{"compound": "HfIrSi", "space_group": "P-62m", "method": "MACE-MPA-0 (machine-learned potential)", "shear modulus (Hill average) [GPa]": 104.0, "Young's modulus (Hill average) [GPa]": 271.0, "elastic constant C11 [GPa]": 365.7, "elastic constant C12 [GPa]": 153.1, "elastic constant C13 [GPa]": 175.8, "elastic constant C33 [GPa]": 326.7}
{"compound": "InGaSe2", "space_group": "P4/mmm, #123", "method": "PET-OMat-S (machine-learned potential)", "shear modulus (Hill average) [GPa]": 16.98, "Young's modulus (Hill average) [GPa]": 46.05, "elastic constant C11 [GPa]": 79.64, "elastic constant C12 [GPa]": 33.98, "elastic constant C13 [GPa]": 45.60, "elastic constant C33 [GPa]": 69.39}
{"compound": "La2PdZnO6", "space_group": "R-3, #148", "method": "GGA-PBEsol", "shear modulus (Hill average) [GPa]": 51.72, "Young's modulus (Hill average) [GPa]": 140.7, "elastic constant C11 [GPa]": 255.5, "elastic constant C12 [GPa]": 145.6, "elastic constant C13 [GPa]": 119.3}
{"compound": "SrRu2O6", "space_group": "P6_3/mcm, #193", "method": "N12", "shear modulus (Hill average) [GPa]": 36.16, "Young's modulus (Hill average) [GPa]": 96.93, "elastic constant C11 [GPa]": 211.8, "elastic constant C12 [GPa]": 132.3, "elastic constant C13 [GPa]": 55.82, "elastic constant C33 [GPa]": 102.9}
{"compound": "NiWSb2", "space_group": "P6_3/mmc, #194", "method": "PET-OMat-S (machine-learned potential)", "shear modulus (Hill average) [GPa]": 46.08, "Young's modulus (Hill average) [GPa]": 122.8, "elastic constant C11 [GPa]": 153.9, "elastic constant C12 [GPa]": 90.70, "elastic constant C13 [GPa]": 109.8, "elastic constant C33 [GPa]": 181.1}
{"compound": "CsPuCO5", "space_group": "P63/mmc", "method": "r²SCAN", "shear modulus (Hill average) [GPa]": 22.44, "Young's modulus (Hill average) [GPa]": 55.10, "elastic constant C11 [GPa]": 107.7, "elastic constant C12 [GPa]": 41.81, "elastic constant C13 [GPa]": 16.67, "elastic constant C33 [GPa]": 25.14}
{"compound": "YbCd2P2", "space_group": "P-3m1, #164", "method": "r²SCAN", "shear modulus (Hill average) [GPa]": 38.47, "Young's modulus (Hill average) [GPa]": 96.49, "elastic constant C11 [GPa]": 125.0, "elastic constant C12 [GPa]": 44.67, "elastic constant C13 [GPa]": 37.86, "elastic constant C33 [GPa]": 102.1}
{"compound": "Al4NP2As", "space_group": "P3m1", "method": "GFN1-xTB (tight binding)", "shear modulus (Hill average) [GPa]": 30.01, "Young's modulus (Hill average) [GPa]": 78.93, "elastic constant C11 [GPa]": 117.5, "elastic constant C12 [GPa]": 55.34, "elastic constant C13 [GPa]": 42.17, "elastic constant C33 [GPa]": 126.4}
{"compound": "Ca2MnBr6", "space_group": "R-3, #148", "method": "BEEF-vdW", "shear modulus (Hill average) [GPa]": 6.88, "Young's modulus (Hill average) [GPa]": 17.67, "elastic constant C11 [GPa]": 38.62, "elastic constant C12 [GPa]": 10.95, "elastic constant C13 [GPa]": 5.70, "elastic constant C33 [GPa]": 15.40}
{"compound": "InAl7N2P6", "space_group": "Pmm2, #25", "method": "PET-OMAD-S (machine-learned potential)", "shear modulus (Hill average) [GPa]": 45.36, "Young's modulus (Hill average) [GPa]": 116.7, "Poisson's ratio (Hill average)": 0.286, "Vickers hardness (empirical estimate) [GPa]": 6.850, "longitudinal speed of sound in a polycrystal [km/s]": 7.122, "transverse speed of sound in a polycrystal [km/s]": 3.898}
{"compound": "K2InGaSb2", "space_group": "Cm, #8", "method": "GGA-PBEsol", "shear modulus (Hill average) [GPa]": 8.74, "Young's modulus (Hill average) [GPa]": 23.22, "Poisson's ratio (Hill average)": 0.329, "longitudinal speed of sound in a polycrystal [km/s]": 2.867, "transverse speed of sound in a polycrystal [km/s]": 1.447, "elastic Debye temperature [K]": 149.7}
{"compound": "CdOsF6", "space_group": "R-3, #148", "method": "SevenNet-0 (machine-learned potential)", "shear modulus (Hill average) [GPa]": 11.15, "Young's modulus (Hill average) [GPa]": 26.92, "elastic constant C11 [GPa]": 24.81, "elastic constant C12 [GPa]": 3.01, "elastic constant C13 [GPa]": 14.02, "elastic constant C33 [GPa]": 38.88}